Simulation summary

clean Cu(111) surface, reaction [C5H7O2]* + HfCp(OMe)3 → OMe* + [C5H7O2]Hf(C5H5)(OMe)2* (HfCp(OMe)3 = (cyclopentadienyl)trimethoxohafnium) at a full inhibitor layer of acetylacetone (enol) (bound by Hacac → C5H7O2* + ½ H2; 2.7 per nm²), surface cell area 1.48 nm² by r2SCAN+rVV10 (remark: an unconfirmed saddle) → Bader atomic charge of the Cu atom taking part in the reaction, at the transition state 0.26 e, Bader atomic charge of the Hf atom taking part in the reaction, at the transition state 2.58 e